First-principles data

Al2 Ca1 Ga2 (I4/mmm) by DFT (PBEsol) => superconducting coherence length in the clean limit 1060 nm, λ × mean-squared phonon energy 196 meV², defect-free London length λ_L 50 nm, logarithmic average phonon frequency ω_log 15.0 meV
Na1 Sb1 Zn1 (P4/nmm) by DFT (PBEsol) => superconducting coherence length in the clean limit 234 nm, λ × mean-squared phonon energy 32 meV², superconducting gap anisotropy on the Fermi surface 119 %, defect-free London length λ_L 160 nm, logarithmic average phonon frequency ω_log 2.2 meV
Cd2 Th1 (P6/mmm) by DFT (PBEsol) => superconducting coherence length in the clean limit 422 nm, λ × mean-squared phonon energy 49 meV², superconducting gap anisotropy on the Fermi surface 36 %, defect-free London length λ_L 47 nm, logarithmic average phonon frequency ω_log 8.1 meV
La6 Th1 Y1 (P4/mmm) by DFT (PBEsol) => superconducting coherence length in the clean limit 16 nm, λ × mean-squared phonon energy 91 meV², superconducting gap anisotropy on the Fermi surface 23 %, defect-free London length λ_L 83 nm, logarithmic average phonon frequency ω_log 7.0 meV
Ac1 C2 (I4/mmm) by DFT (PBEsol) => superconducting coherence length in the clean limit 1224 nm, λ × mean-squared phonon energy 791 meV², defect-free London length λ_L 41 nm, logarithmic average phonon frequency ω_log 19.7 meV
AuSb2 (Pa-3) by DFT (PBEsol) => superconducting coherence length in the clean limit 3550 nm, λ × mean-squared phonon energy 43 meV², defect-free London length λ_L 48 nm, logarithmic average phonon frequency ω_log 7.4 meV
In3 Mg1 (Pm3̄m) by DFT (PBEsol) => superconducting coherence length in the clean limit 1204 nm, λ × mean-squared phonon energy 62 meV², superconducting gap anisotropy on the Fermi surface 42 %, defect-free London length λ_L 28 nm, logarithmic average phonon frequency ω_log 7.8 meV
La₂CH (R3̄m) by r2SCAN meta-GGA => superconducting coherence length in the clean limit 504 nm, λ_L (clean limit, r2SCAN) 70 nm, twice the first moment of the Eliashberg function α²F(ω) in r2SCAN 336 meV², ω_log (r2SCAN) 16.9 meV
Th2ZnSi3 (P-6m2) by DFT (PBEsol) => superconducting coherence length in the clean limit 4043 nm, λ × mean-squared phonon energy 228 meV², defect-free London length λ_L 50 nm, logarithmic average phonon frequency ω_log 18.2 meV
Au1 Li2 Sn1 (F4̄3m) by DFT (PBEsol) => superconducting coherence length in the clean limit 5814 nm, λ × mean-squared phonon energy 157 meV², defect-free London length λ_L 35 nm, logarithmic average phonon frequency ω_log 10.6 meV
Cu1 Rh1 Zr4 (P4/nbm) by DFT (PBEsol) => superconducting coherence length in the clean limit 155 nm, λ × mean-squared phonon energy 132 meV², superconducting gap anisotropy on the Fermi surface 44 %, defect-free London length λ_L 86 nm, logarithmic average phonon frequency ω_log 13.7 meV
Nb1 Ru3 Y2 (P6₃/mmc) by DFT (PBEsol) => superconducting coherence length in the clean limit 20 nm, λ × mean-squared phonon energy 190 meV², superconducting gap anisotropy on the Fermi surface 100 %, defect-free London length λ_L 100 nm, logarithmic average phonon frequency ω_log 12.0 meV
rock-salt ScS (Fm3̄m) by DFT (PBEsol) => superconducting coherence length in the clean limit 100 nm, λ × mean-squared phonon energy 329 meV², superconducting gap anisotropy on the Fermi surface 57 %, defect-free London length λ_L 38 nm, logarithmic average phonon frequency ω_log 18.1 meV
maslovite (BiPtTe) by DFT (PBEsol) => superconducting coherence length in the clean limit 544 nm, λ × mean-squared phonon energy 57 meV², superconducting gap anisotropy on the Fermi surface 73 %, defect-free London length λ_L 62 nm, logarithmic average phonon frequency ω_log 8.1 meV
Ac1 Au5 In1 (I4̄m2) by DFT (PBEsol) => superconducting coherence length in the clean limit 1115 nm, λ × mean-squared phonon energy 38 meV², defect-free London length λ_L 49 nm, logarithmic average phonon frequency ω_log 7.2 meV
Sc1 Te4 (P4/mcc) by DFT (PBEsol) => superconducting coherence length in the clean limit 1867 nm, λ × mean-squared phonon energy 79 meV², defect-free London length λ_L 73 nm, logarithmic average phonon frequency ω_log 10.8 meV